First-principles data

Si-terminated fluorite NiSi2(111) with one adsorbed Ru atom per cell, cut with its top layer 0.78 Å above the next (Ni) layer, 151 Å² surface cell | DFT-r2SCAN (remark: not checked against measurements) | fraction of reflected electrons with conserved in-plane wavevector: 0.88 | share of reflected electrons that change band: 0.26